DFT results

| compound | symmetry | system | method | remark | result |
|---|---|---|---|---|---|
| AlCTi2 | P6_3/mmc | vacancy-assisted La migration, on the Al sublattice, in a pair with one Al vacancy | r²SCAN | - | net atomic charge of La from Bader analysis, lowest-energy state 0.13 e; magnetic moment of La in the lowest-energy state 0 μ_B; relaxation volume in the lowest-energy state 9.5 Å³; closest La-Ti contact in the lowest-energy structure 2.63 Å; closest La-Al contact in the lowest-energy structure 3.07 Å |
| IrO2 | P4_2/mnm | vacancy-assisted La migration, on the Ir sublattice, in a pair with one Ir vacancy | r²SCAN | a structure wasn't relaxed in its final electronic state | net atomic charge of La from Bader analysis, lowest-energy state 2.18 e; magnetic moment of La in the lowest-energy state 0.03 μ_B; relaxation volume in the lowest-energy state 8.2 Å³; closest La-O contact in the lowest-energy structure 2.18 Å |
| La-atom interstitial in amorphous SiCN:H film material with hydrogen concentration of 21 at.% | - | charge state q = +1, arithmetic mean over cells | r²SCAN | the glass is a bond-switching model; the guest binds to a flaw of the glass in some cells | QTAIM charge of La at the start of migration 2.07 e; total magnetic moment in the initial state of migration 0.0 μ_B; d_min(La–X), X = any atom, migration initial state 2.33 Å; distortion energy of the amorphous matrix in the initial state of migration 2.41 eV |
| excess La atom in non-crystalline W4N | - | inserted into the largest voids, then relaxed, average over sites | r²SCAN | a learned potential made the glass | QB(La), relaxed site 1.26 e; volume enclosed by the zero-flux surfaces around La at its equilibrium site 18.7 Å³; local magnetic moment of La in the relaxed position 0 μ_B; nearest-neighbor distance of La in the relaxed structure 2.54 Å |
| excess La atom in non-crystalline W39Si23N38 | - | inserted into the largest voids, then relaxed, average over sites | r²SCAN | a learned potential made the glass | QB(La), relaxed site 1.75 e; volume enclosed by the zero-flux surfaces around La at its equilibrium site 18.9 Å³; local magnetic moment of La in the relaxed position 0 μ_B; nearest-neighbor distance of La in the relaxed structure 2.38 Å |
| an extra La atom in amorphous Al3O3N | - | charge +2, mean over cells' lowest sites | r²SCAN | a learned potential made the glass; charge or spin leaves the guest in some cells | Bader charge of La 2.00 e; total magnetisation 1 μ_B |
| NbSi2 | P6_222 | vacancy-assisted La migration, on the Si sublattice, in a pair with one Si vacancy | r²SCAN | - | net Bader charge of the La atom in the transition state 0.67 e; local magnetic moment on La in the transition state 0 μ_B; relaxation volume at the saddle point 16.5 Å³; d_min(La-Nb) at the TS 2.73 Å; d_min(La-Si) at the TS 2.78 Å |